DFT results

When H-covered AlN(10-10) at a coverage of 8.6 H atoms/nm², starting from the clean surface (0.93 nm² slab cell) is calculated with r²SCAN+rVV10, the mean Bader charge (added H bonded to 1 Al) is -0.77 e and the mean H-Al bond length (added H bonded to 1 Al) is 1.597 Å.
When F-covered NiAl(110) at a coverage of 26.0 F atoms/nm², starting from the clean surface (0.92 nm² slab cell) is calculated with r²SCAN+rVV10 (remark: a rebuilt layer, which a real surface needn't reach), the mean Bader charge (added F bonded to 2 Al) is -0.90 e and the mean F-Al bond length (added F bonded to 2 Al) is 1.803 Å.
We ran r²SCAN+rVV10 on 4H-SiC(0001), with one H on each top Si atom, after adsorbing 3.1 HF per nm² (0.98 nm² slab cell) (remark: a rebuilt layer, which a real surface needn't reach; on the hexagonally stacked one of this polytype's two terraces) and found that its mean Bader charge (added H bonded to 1 C) is 0.03 e and its mean H-C bond length (added H bonded to 1 C) is 1.092 Å.
We ran r²SCAN+rVV10 on initially bare bixbyite In2O3(111), after replacing 1.7 O per nm² by S (1.78 nm² slab cell) and found that its mean Bader charge (added S bonded to 3 In) is -0.91 e and its mean S-In bond length (added S bonded to 3 In) is 2.536 Å.
We ran r²SCAN+rVV10 on a rearranged form of bare β-Ga2O3(010), after adsorbing 2.9 HBr per nm² (1.37 nm² cell) and found that its mean Bader charge (added Br bonded to 1 Ga) is -0.54 e and its mean Br-Ga bond length (added Br bonded to 1 Ga) is 2.306 Å.
We ran r²SCAN+rVV10 on I adsorbed on clean Al(111), coverage 3.6 nm⁻² (0.83 nm² slab cell) and found that its mean Bader charge (added I bonded to 2 Al) is -0.69 e and its mean I-Al bond length (added I bonded to 2 Al) is 2.867 Å.
We ran r²SCAN+rVV10 on GaN(0001), with OH on three in four of the top Ga atoms and H2O on the rest, after replacing 1.0 OH per nm² by Cl (1.05 nm² cell) (remark: the polar slab has an unscreened field; the starting surface has a lower form) and found that its mean Bader charge (added Cl bonded to 1 Ga) is -0.65 e and its mean Cl-Ga bond length (added Cl bonded to 1 Ga) is 2.206 Å.
We ran r²SCAN+rVV10 on a rearranged form of fluorinated rutile TiO2(110), with terminal F and bridging F, after replacing 3.5 O per nm² by 2 F each (1.15 nm² slab cell) (remark: a rebuilt layer, which a real surface needn't reach; sensitive to the slab's thickness) and found that its mean Bader charge (added F bonded to 1 Ti) is -0.58 e and its mean F-Ti bond length (added F bonded to 1 Ti) is 1.748 Å.
When the hydroxylated monoclinic ZrO2(-111) surface bearing 4.5 bridging OH/nm², after 3.0 OH/nm² were substituted by Br (1.33 nm² slab cell) is calculated with r²SCAN+rVV10, the mean Bader charge (added Br bonded to 2 Zr) is -0.67 e and the mean Br-Zr bond length (added Br bonded to 2 Zr) is 2.887 Å.
We ran r²SCAN+rVV10 on monolayer MoS2, after replacing 0.7 S per nm² by O (1.40 nm² cell) and found that its mean Bader charge (added O bonded to 3 Mo) is -1.05 e and its mean O-Mo bond length (added O bonded to 3 Mo) is 2.082 Å.
We ran r²SCAN+rVV10 on S adsorbed on clean Ir(111), coverage 3.9 nm⁻² (0.76 nm² slab cell) and found that its mean Bader charge (added S bonded to 3 Ir, in an fcc hollow) is -0.26 e and its mean S-Ir bond length (added S bonded to 3 Ir, in an fcc hollow) is 2.300 Å.
When Si0.5Ge0.5(100)-(2×1), with one Cl on each dimer atom, after adsorbing 19.6 O per nm² (1.23 nm² cell) is calculated with r²SCAN+rVV10 (remark: a rebuilt layer, which a real surface needn't reach; one random arrangement of the alloy), the mean Bader charge (added O bonded to 2 Si) is -1.69 e and the mean O-Si bond length (added O bonded to 2 Si) is 1.620 Å.
When initially bare Si(100), with buckled dimers (p(2×2)), after adsorbing 13.5 Br per nm² (1.18 nm² cell) is calculated with r²SCAN+rVV10 (remark: a rebuilt layer, which a real surface needn't reach), the mean Bader charge (added Br bonded to 1 Si) is -0.67 e and the mean Br-Si bond length (added Br bonded to 1 Si) is 2.225 Å.
When initially bare amorphous InGaZnO4, after adsorbing 0.9 HBr per nm² (1.16 nm² cell) is calculated with r²SCAN+rVV10 (remark: one patch of a glass that a learned potential made), the mean Bader charge (added H bonded to 1 O) is 0.62 e and the mean H-O bond length (added H bonded to 1 O) is 0.982 Å.
When NiSi(010) (Pnma, b < a and b < c) with 3.5 Cl atoms per nm² adsorbed on the clean surface (1.13 nm² slab cell) is calculated with r²SCAN+rVV10 (remark: the starting surface has a lower form), the mean Bader charge (added Cl bonded to 1 Si) is -0.75 e and the mean Cl-Si bond length (added Cl bonded to 1 Si) is 2.069 Å.
We ran r²SCAN+rVV10 on initially bare β-Si3N4(10-10), after adsorbing 4.5 HCl per nm² (1.32 nm² cell) (remark: a rebuilt layer, which a real surface needn't reach) and found that its mean Bader charge (added Cl bonded to 1 Si) is -0.79 e and its mean Cl-Si bond length (added Cl bonded to 1 Si) is 2.056 Å.
When fluorinated monoclinic HfO2(001) with 7.6 bridging F/nm², after adsorption of 3.8 HF/nm² (1.05 nm² slab cell) is calculated with r²SCAN+rVV10 (remark: the starting surface has a lower form), the mean Bader charge (added F bonded to 1 Hf) is -0.72 e and the mean F-Hf bond length (added F bonded to 1 Hf) is 1.938 Å.
We ran r²SCAN+rVV10 on Br adsorbed on clean Au(100), coverage 3.0 nm⁻² (1.34 nm² slab cell) and found that its mean Bader charge (added Br bonded to 2 Au) is -0.29 e and its mean Br-Au bond length (added Br bonded to 2 Au) is 2.589 Å.
We ran r²SCAN+rVV10 on Ge(100) slab with Br surface coverage of 1.6 atoms per square nanometre, built from the bare p(2×2) surface with buckled dimers (1.28 nm² slab cell) and found that its mean Bader charge (added Br bonded to 1 Ge) is -0.47 e and its mean Br-Ge bond length (added Br bonded to 1 Ge) is 2.335 Å.
We ran r²SCAN+rVV10 on N adsorbed on clean Mo(100), coverage 2.5 nm⁻² (0.79 nm² slab cell) (remark: r2SCAN+rVV10's magnetism here may be an artefact) and found that its mean Bader charge (added N bonded to 5 Mo) is -1.46 e and its mean N-Mo bond length (added N bonded to 5 Mo) is 2.176 Å.
We ran r²SCAN+rVV10 on N-covered RuAl(110) at a coverage of 16.0 N atoms/nm², starting from the clean surface (1.00 nm² slab cell) (remark: a rebuilt layer, which a real surface needn't reach; r2SCAN+rVV10's magnetism here may be an artefact) and found that its mean Bader charge (added N bonded to 3 Al and 2 Ru, with at least one of those over 0.6 Å above it) is -2.05 e, its mean N-Al bond length (added N bonded to 3 Al and 2 Ru, with at least one of those over 0.6 Å above it) is 1.905 Å and its mean N-Ru bond length (added N bonded to 3 Al and 2 Ru, with at least one of those over 0.6 Å above it) is 2.177 Å.
We ran r²SCAN+rVV10 on F-exchanged α-cristobalite SiO2(101) (initially 4.9 single silanols per nm², 1.2 OH per nm² replaced by F) (1.63 nm² slab cell) and found that its mean Bader charge (added F bonded to 1 Si) is -0.86 e and its mean F-Si bond length (added F bonded to 1 Si) is 1.576 Å.
When the surface of amorphous Al2O3, initially clean, on which O atoms at an areal density of 5.4 nm⁻² have each been replaced with 2 Cl (1.11 nm² slab cell) is calculated with r²SCAN+rVV10 (remark: a rebuilt layer, which a real surface needn't reach; one patch of a glass that a learned potential made), the mean Bader charge (added Cl bonded to 1 Al) is -0.82 e and the mean Cl-Al bond length (added Cl bonded to 1 Al) is 2.134 Å.
When N adsorbed on clean Cu(110), coverage 11.2 nm⁻² (0.72 nm² slab cell) is calculated with r²SCAN+rVV10 (remark: a rebuilt layer, which a real surface needn't reach), the mean Bader charge (added N bonded to 6 Cu, with at least one of those over 0.6 Å above it) is -1.33 e and the mean N-Cu bond length (added N bonded to 6 Cu, with at least one of those over 0.6 Å above it) is 1.907 Å.
When initially bare TiN(100), after adsorbing 1.4 Br per nm² (0.71 nm² cell) is calculated with r²SCAN+rVV10, the mean Bader charge (added Br bonded to 1 Ti) is -0.68 e and the mean Br-Ti bond length (added Br bonded to 1 Ti) is 2.512 Å.
We ran r²SCAN+rVV10 on O adsorbed on clean Ru(0001), coverage 11.9 nm⁻² (0.76 nm² slab cell) and found that its mean Bader charge (added O bonded to 3 Ru, in an hcp hollow) is -0.80 e and its mean O-Ru bond length (added O bonded to 3 Ru, in an hcp hollow) is 1.978 Å.
We ran r²SCAN+rVV10 on the initially clean α-MoO3(010) surface with 1.5 O atoms per nm² each replaced by 2 F (1.29 nm² slab cell) (remark: the slab may be too thin) and found that its mean Bader charge (added F bonded to 1 Mo) is -0.60 e and its mean F-Mo bond length (added F bonded to 1 Mo) is 1.865 Å.
When initially bare Ag(111), after adsorbing 6.9 I per nm² (0.86 nm² cell) is calculated with r²SCAN+rVV10 (remark: a rebuilt layer, which a real surface needn't reach), the mean Bader charge (added I bonded to 5 Ag) is -0.29 e and the mean I-Ag bond length (added I bonded to 5 Ag) is 3.047 Å.
When H-covered InP(110) at a coverage of 8.2 H atoms/nm², starting from the clean surface (1.47 nm² slab cell) is calculated with r²SCAN+rVV10, the mean Bader charge (added H bonded to 1 P) is -0.49 e and the mean H-P bond length (added H bonded to 1 P) is 1.416 Å.
We ran r²SCAN+rVV10 on H adsorbed on clean Rh(111), coverage 4.0 nm⁻² (0.75 nm² slab cell) (remark: r2SCAN+rVV10's magnetism here may be an artefact) and found that its mean Bader charge (added H bonded to 3 Rh, in an fcc hollow) is -0.18 e and its mean H-Rh bond length (added H bonded to 3 Rh, in an fcc hollow) is 1.842 Å.
We ran r²SCAN+rVV10 on initially bare Pt(111), after adsorbing 3.7 I per nm² (0.80 nm² cell) (remark: r2SCAN+rVV10's magnetism here may be an artefact) and found that its mean Bader charge (added I bonded to 3 Pt, in an fcc hollow) is 0.06 e and its mean I-Pt bond length (added I bonded to 3 Pt, in an fcc hollow) is 2.700 Å.
We ran r²SCAN+rVV10 on the initially clean wurtzite ZnO(10-10) surface after adsorption of 3.0 HCl molecules per nm² (1.34 nm² slab cell) and found that its mean Bader charge (added Cl bonded to 2 Zn) is -0.63 e and its mean Cl-Zn bond length (added Cl bonded to 2 Zn) is 2.392 Å.